Simulation summary

r2SCAN+rVV10 gives a surface O atom (bonded to Zn and 2 Ga, and to Ta of the adsorbate; 0.6 Å below the adsorbate-free surface's top heavy atom) beside the adsorbed product of the step O-H* + O-Ta(NtBu)(NEt2)2* → (O)2Ta(NtBu)(NEt2)* + HNEt2 (earlier: Ta(NtBu)(NEt2)3 binds at O-H and loses NEt2 as HNEt2) on amorphous InGaZnO4 with 6.9 OH per nm² (coverage 0.86 per nm²) (remark: one small patch, and a learned potential made the glass; the surface is metastable, as it has a lower form; the product may have lower forms) a bond length O-Zn of 1.90 Å, a shortest bond length O-Ga of 1.93 Å, a longest bond length O-Ga of 1.95 Å and a bond length O-Ta (to the adsorbate) of 2.50 Å.